* monoclinic HfO2, Ba on the Hf site complexed with Nb on the Hf site, charge -2, spin 1/2, about C1 symmetry, nucleus: Ba with 7 O at 2.37 to 2.59 Å, part of the defect, 3.34 Å from the atom with the most spin: r²SCAN on HSE06 geometries net spin on the atom (in its Voronoi cell) 0.000 electrons
* GaN(0001) with 5.7 × 10¹⁴ HF/cm² adsorbed on an initial termination of 75% Ga–NH2 and 25% Ga–NH3, removal of one surface atom as GaF3(g), 1.05 nm² cell: RPBE//r²SCAN+rVV10 (remark: not checked against measurements; an upper bound; the polar slab has an unscreened field) removal energy (at the easiest site found, with any ligands taken from the surface) 4.65 eV
* water-phase oxidation of Ge-H in the SiGe model cluster GeH(SiH3)2-H by H2O2 with the F⁻ anion, 3 further explicit waters, etchant at 1 mol/L, its parts already together, one-step oxidation: PBE0-D3(BJ)/SMD//B3LYP-D4 (remark: this method missed its lab check; B3LYP-D4 and ωB97M-V disagree, so the saddle may be misplaced; ωB97M-V's barriers for Ge and SiGe are far above those from measured etch rates) Gibbs energy barrier at 25 °C (largest rise from the reactants or any minimum reached first) 131.0 kJ/mol, log10 of the Eyring rate per bond in s⁻¹ (25 °C, 1 mol/L of preassociated etchant) -10.2
* an N vacancy with added F near the interface of Si3N4 on the polar faces of GaN, 6.0 Å into the GaN from interface 2, the N face, (000-1), of GaN against Si3N4: hybrid DFT (HSE06) (remark: one site in one model; not checked against measurements) passivation reaction energy (negative if exothermic) exchanging atoms with F2 molecules (Fermi level at mid-gap of GaN) -4.11 eV, passivation reaction energy (negative if exothermic) from HF, releasing 1/2 H2 (Fermi level at mid-gap of GaN) -1.20 eV
* amorphous GaZnO_x (Ga/Zn = 1/5), O atom (bonded to 2 Ga and 1 Zn; 2.86 Å from the defect) at interstitial H (charge -1; as H on metal; nearest metals Zn at 1.7 Å, Zn at 1.8 Å, Zn at 2.9 Å, Zn at 3.0 Å and Ga at 3.1 Å): HSE06 on r²SCAN geometries (remark: such values missed their lab check; a learned potential made the glass; usually not the lowest form at this charge) quadrupole coupling C_Q of ¹⁷O 5.69 MHz
* clean Pd(111), ordered monolayer of the thiol C12H26S (R-SH → RS* + ½ H2, R = dodecyl), 5.09 molecules per nm², 1 per cell: BEEF-vdW on rev-vdW-DF2 geometries (remark: this kind of calculation missed its lab check; r2SCAN+rVV10's magnetism here may be an artefact; such changes were mostly too negative) change in work function on coating -1.75 eV
* In-Ga-Zn oxide (amorphous, 1:3:2 metal atomic ratio), O atom (neighbours Zn at 1.84 Å (which has 3 O), Ga at 1.94 Å (5 O), In at 2.19 Å (6 O); 2.63 Å from the defect) at interstitial H (charge -1; as H on metal; nearest metals Zn at 1.8 Å, In at 2.0 Å, Zn at 2.0 Å, Ga at 3.1 Å and Zn at 3.6 Å): HSE06 on r²SCAN geometries (remark: such values missed their lab check; a learned potential made the glass; usually not the lowest form at this charge; includes a lasting rearrangement of the glass; the sign means little, as η is near 1) quadrupole coupling C_Q of ¹⁷O 4.05 MHz, field-gradient asymmetry η 0.99
* isolated Al adatom at the B-type step (triangular microfacet) on Au(111): RPBE (remark: the same calculation in r2SCAN+rVV10 missed its lab check on barriers; the adatom is metastable, as it's lower once it enters or rearranges the surface) hopping barrier on the upper terrace 0.014 eV, hopping barrier along the step's foot 0.061 eV, barrier for descending the step by exchange, from its upper edge 0.002 eV, Ehrlich-Schwoebel barrier by exchange (descent saddle less terrace saddle) -0.033 eV
* Si(100)-p(2×2) (clean, buckled dimers), band of the C-C stretch of CH bonded to two C and Hf (mixed with the bend of CH bonded to two C and Hf; the higher in wavenumber of 2 such; 2 modes per cell) at the reacting site after the step HfCp(NMe2)3 → Hf(C5H5)(NMe2)2* + NMe2*, 1.2 nm² cell: rev-vdW-DF2 (remark: not checked against measurements; the product may have lower forms) infrared intensity (per cell, field normal to the surface) 1.1 km/mol
* In-Ga-Zn oxide (amorphous, 1:3:6 metal atomic ratio), O atom (bonded to 2 Ga and 1 Zn; 3.53 Å from the defect) at interstitial H (charge -1; as H on metal; nearest metals Zn at 1.7 Å, Ga at 1.9 Å, Ga at 2.8 Å, In at 2.8 Å and Zn at 2.9 Å): LAK on r²SCAN geometries (remark: such values missed their lab check; a learned potential made the glass; usually not the lowest form at this charge) quadrupole coupling C_Q of ¹⁷O 4.84 MHz
* amorphous InGaO_x (In/Ga = 1/1), Ga atom (bonded to 5 O; to 4 O without the defect; 3.84 Å from the defect) at an O vacancy (charge +2; the missing O was bonded to 4 In; nearest metals In at 2.1 Å, In at 2.2 Å, In at 2.2 Å, In at 2.2 Å and Ga at 3.4 Å): LAK on r²SCAN geometries (remark: such values missed their lab check; a learned potential made the glass) quadrupole coupling C_Q of ⁷¹Ga 15.4 MHz
* Ta2N (No. 162), diffusion of interstitial Mo: DFT (r2SCAN) (remark: not checked against measurements) migration barrier (within the (001) plane) 2.03 eV, migration barrier (in all three dimensions) 2.13 eV
* monoclinic ZrO2 (P21/c), As on Zr's site, net spin 1 μB at charge 0 and 0 μB at charge -1: hybrid DFT (HSE06) (remark: one charge is never the lowest (negative U); the host also self-traps holes; such barriers missed their lab check, and real ones can be far lower) classical capture barrier from the configuration-coordinate curves (hole capture at charge -1) 0.29 eV, Marcus capture barrier (hole capture at charge -1) 0.10 eV
* InGaZnO4 (P2/m), Ga on Zn's site next to a vacancy of Zn, with its cations ordered, net spin 1 μB at charge +2 and 0 μB at charge +1: DFT (r2SCAN) (remark: one charge is never the lowest (negative U); from an extrapolated curve; such barriers missed their lab check, and real ones can be far lower) classical capture barrier from the configuration-coordinate curves (electron capture at charge +2) 0.03 eV, Marcus capture barrier (electron capture at charge +2) 0.07 eV, classical capture barrier from the configuration-coordinate curves (hole capture at charge +1) 0.24 eV, Marcus capture barrier (hole capture at charge +1) 0.25 eV
* the reaction SiH2I2* → SiH2I* + I* on Si-terminated Mo3Si(110) precovered with 3.7 PF3 per nm², 1.35 nm² cell: rev-vdW-DF2 (remark: not checked against measurements; the layer rearranges into a higher form than its reference, and a lower one may exist) reaction energy (each species adsorbed separately) -0.63 eV
* pre-reactive complex for gas-phase ligand exchange between SnCl2 and In(CH3)3 to form Sn(CH3)Cl and In(CH3)2Cl, singlet: r²SCAN-D4//ωB97X-D3(BJ) (remark: not checked against measurements) enthalpy at 298 K relative to the separated reactants -24.0 kJ/mol